Simulation summary

Q: What does r2SCAN+rVV10 give for the (10-10) surface of Nb5CuSn3 (space group P63/mcm)?
A: The surface energy γ is 1.93 J m⁻².

Q: What does DFT-r2SCAN give for PbMgCdO4 (space group P4122)?
A: The enthalpy of formation is -1.66 eV/atom.

Q: What does DFT-PBEsol give for Sc5N4 (space group R-3m)?
A: The enthalpy of formation is -1.87 eV/atom.

Q: What does r2SCAN, against HSE06's band edges give for Ca on Er's site in Er2ZnS4 (space group Pnma) (remark: 4f levels left out)?
A: The E$_{C}$ − E$_{D}$ is 2.93 eV, the acceptor level above the VBM is 0.42 eV and the deepest defect level measured from the nearest band edge is 0.42 eV.

Q: What does DFT-PBEsol give for the beta-Ta$_{3}$Ge(100) surface?
A: The surface energy γ is 2.70 J m⁻².

Measurements on TaO2 (P42/mnm) find a density of 10 g/cm³ (tetragonal, 298 K).
Q: What does DFT-r2SCAN give for rutile TaO$_{2}$?
A: The density ρ is 10.06 g cm⁻³, the E$_{hull}$ (compound itself excluded from the hull) is 82 meV/atom, the cohesive energy (E$_{coh}$) is 7.32 eV/atom and the N(E$_{F}$) is 0.37 per eV per atom.

Task: estimate the DFT-r2SCAN result for a neutral N vacancy in LaRuSiN (space group P4/nmm) (N-rich).
Answer: formation energy 2.65 eV

Q: What does DFT-r2SCAN give for YSc3O6 (space group P21/m)?
A: The enthalpy of formation is -3.82 eV/atom.

Q: What does DFT-r2SCAN give for the (110) surface of BeCdGe2P4 (space group I-4) (remark: from the mean of two faces 0.4 eV apart)?
A: The ionization energy (IE) calculated with a semilocal XC functional is 5.44 eV and the EA (semi-local DFT) is 4.19 eV.

Task: estimate the DFT-r2SCAN result for K2 N2 Si1 (space group Ibam, orthorhombic).
Answer: net magnetic moment μ 0.00 μB per atom

Q: What does r2SCANh give for ordered Ti$_{3}$Sn$_{0.75}$Si$_{0.25}$O$_{8}$ (space group C2, monoclinic)?
A: The calculated energy gap including spin-orbit interaction is 3.68 eV, the density ρ is 4.96 g cm⁻³ and the E$_{hull}$ (compound itself excluded from the hull) is 49 meV/atom.

Q: What does DFT-r2SCAN give for the (100) face of MnNi$_{3}$Ga intermetallic (space group C2/c, monoclinic)?
A: The surface energy γ is 1.75 J m⁻².